Calculated properties

| Compound | Symmetry | System | Functional | Result |
|---|---|---|---|---|
| Ga2Al2B2Sb5P | C2 | - | evGW@r2SCAN | theoretical E_gap 0.51 eV |
| Sr2PCl | R-3m | - | DFT (PBEsol) | mass density 3.454 g/cc; mean nearest-neighbour (NN) spacing 3.020 Å; a-axis length 4.374 Å; unit cell dimension c 21.03 Å; mean distance between the strontium site and the 6 closest atoms 3.079 Å |
| Al2C | P-3m1 | - | rVV10 | N(E) within ~0.2 eV of E_F 0.150 states/eV per atom; ⟨v_F⟩ 7.287 10⁵ m/s |
| LaCuO2 | P63/mmc | - | hybrid DFT (HSE06) | enthalpy of formation -2.49 eV/atom |
| Ta3Pd2 | I4/mmm | -1% biaxial strain in the (001) plane | r2SCAN-L | N(E) within ~0.2 eV of E_F 0.695 states/eV per atom; average in-plane stress (tensile positive) -2.539 GPa |
| stannite Cu2HgSiTe4 | I-42m | - | PET-OMAD-S (machine-learned potential) | mean atomic volume 27.5 Å³/atom |
| ordered Ba0.5Ca0.5AgSn | Imm2 | -1.5% isotropic strain within the (100) plane | hybrid DFT (HSE06) | mean atomic volume 27.2 Å³/atom |
| ordered GaTe0.5Se0.5 | P-6m2 | - | vdW-DF2 | mean atomic volume 31.5 Å³/atom |
| Cu2P | Fm-3m | - | DFT (LDA) | enthalpy of formation -0.11 eV/atom |
| Zn3Al3SbAs2Se3 | Cm | - | DFT (r2SCAN) | effective mass of electrons 0.14 m0 |
| Zr4PdAg3 | P4/mmm | - | hybrid DFT (HSE06) | theoretical E_gap 0.00 eV |
| Sn5GeSi2C2 | Cm | - | DFT (PBEsol) | N(E) within ~0.4 eV of E_F 0.096 states/eV per atom; highest Γ-point phonon frequency of the simulation cell 603.6 cm⁻¹; mixing energy relative to Sn5GeSi4 and Sn5GeC4 in the Imm2 structure 59.80 meV atom⁻¹ |